Computed values

Within r2SCAN meta-GGA, the 151Eu Mössbauer spectrum of SrEuCl2F2 [P4mm] is found to have an isomeric shift of Eu referred to EuF3 of -14.7 mm/s, an e²qQ for Eu of 1.29 mm/s, an electric field gradient Vzz at Eu of 1.03 ×10²¹ V/m² and a europium electric field gradient (EFG) asymmetry parameter of 0.00. RbCuAl(PO4)2 [P21/c] was studied in r2SCAN+U, where its E_form equals -2.51 eV per atom. Within r2SCAN meta-GGA, Mg5Bi [Cmmm] is found to have an avg. Bader charge (Mg) of 0.52 e and an avg. Bader charge (Bi) of -2.59 e. C6H12CaMnO12 [C2/c, no. 15] was studied in r2SCAN+U+rVV10, where its absolute value of eQV_zz/h at the manganese nucleus equals 23.2 MHz and its highest ν_NQR(Mn) equals 6.29 MHz. Within r2SCAN+U+rVV10, TlMn2InBr8 [C2/m] is found to have an electric field gradient Vzz at In of -3.37 ×10²¹ V/m², an indium electric field gradient (EFG) asymmetry parameter of 0.11, an absolute value of eQV_zz/h at the indium nucleus of 62.9 MHz and a highest ν_NQR(In) of 10.5 MHz. La5NS4 [R-3m, no. 166] was studied in r2SCAN meta-GGA, where its ε″ (interband, 0.5 eV) equals 20, its ε″ (interband, 0.75 eV) equals 8.2, its ε″ (interband, 1 eV) equals 4.3, its ε″ (interband, 1.25 eV) equals 2.7, its ε″ (interband, 1.5 eV) equals 1.7 and its ε″ (interband, 2 eV) equals 1.4. Pd6PtAu5 [Immm, no. 71] was studied in r2SCAN meta-GGA, where its absorption cross section per unit volume of a small sphere in water from 400 to 700 nm equals 19 μm²/μm³ and its absorption cross section per unit volume of a small sphere in water from 700 to 1350 nm equals 4.1 μm²/μm³. Sc2ZnGa9 [P4/mmm, no. 123] was studied in r2SCAN meta-GGA, where its average atomic basin volume of scandium from Bader analysis equals 11.4 Å³, its average atomic basin volume of zinc from Bader analysis equals 14.5 Å³ and its average atomic basin volume of gallium from Bader analysis equals 18.5 Å³. LiIO3 [P6_3, no. 173] was studied in r2SCAN + spin-orbit coupling, where its valence-band spin splitting equals 22 meV, its spin-splitting energy ΔE (CB) equals 460 meV and its linear spin-splitting coefficient of the conduction band equals 1.7 eV Å. Within r2SCAN meta-GGA, La2Ir4CuGa3 [P-4m2, no. 115] is found to have an unscreened Drude plasma frequency ħω_p of 3.24 eV, a smallest eigenvalue of the unscreened plasma frequency tensor of 2.12 eV, an energy of the lowest plasmon mode of 14.07 eV, a solar-weighted absorptance of an optically thick sample of 43 %, a daylight transmittance of a 10 nm film of 19 % and a hyperbolic bandwidth of 0.00 eV. Within r2SCAN+rVV10, GeTeCl [P-1] is found to have an electric field gradient Vzz at Ge of -5.96 ×10²¹ V/m², a germanium electric field gradient (EFG) asymmetry parameter of 0.69, an absolute value of eQV_zz/h at the germanium nucleus of 28.3 MHz, a highest ν_NQR(Ge) of 4.52 MHz, an electric field gradient Vzz at Te of 53.9 ×10²¹ V/m² and a tellurium electric field gradient (EFG) asymmetry parameter of 0.08. hexagonal Sc3In [P6_3/mmc, no. 194] was studied in r2SCAN meta-GGA, where its avg. Bader charge (In) equals -2.51 e. SrNiCuSi2 [I-4m2, no. 119] was studied in r2SCAN meta-GGA, where its ε″ (interband, 3 eV) equals 12 and its ε″ (interband, 5 eV) equals 7.5. Within r2SCAN+U, La2ZnMnO6 [C2/m, no. 12] is found to have an electron density-of-states effective mass of 1.1 m_0, a conduction band effective density of states Nc at 300 K of 3e+19 per cm³, a gap to the next-higher conduction band in the same spin channel of 0.64 eV, a hole mass of 1.4 m_0, a valence band DOS mass of 4.2 m_0 and a valence band effective density of states Nv at 300 K of 2.1e+20 per cm³. ErMn2 [P6_3/mmc, no. 194] was studied in r2SCAN meta-GGA, where its unscreened plasma frequency equals 1.04 eV, its rms electron group velocity at EF equals 1.05 ×10⁵ m/s, its ρλ equals 51.2 ×10⁻¹⁶ Ω m², its minimum plasma energy ħω_p equals 0.98 eV, its maximum Drude plasma frequency equals 1.07 eV and its ρ0λ along the best axis equals 49.5 ×10⁻¹⁶ Ω m². Within HSE06 hybrid DFT, ThAu4 [C2/m, no. 12] is found to have a calculated Eg of 0.00 eV.